formula; space group; system; theory; volume [Å³/atom]
titanium vanadium carbide (Ti2VC3); No. 71; (100) biaxial strain, ε = +1%; PET-OMAD-S (machine-learned potential); 9.6
CdHgZn3Te5; Cm; +3% uniaxial strain along [001]; Stillinger-Weber (force field); 30.7
Ge2CO2; I-4m2; -1% biaxial strain in the (001) plane; PBE+D3(BJ); 12.1
AlB2N2P; No. 8; (001) biaxial strain, ε = -0.5%; r²SCAN+D3(BJ); 11.1
GeCSi6; No. 8; -; r2SCAN meta-GGA; 18.1
lanthanum lutetium oxide; No. 156; +0.8% uniaxial strain parallel to [0001]; PBE+D3(BJ); 14.7
Sr2MnRePb4 intermetallic; No. 119; -; DFT (PBE); 29.4
WAlN2; P3m1; -1.2% biaxial strain in the (0001) plane; PET-OMAD-S (machine-learned potential); 10.9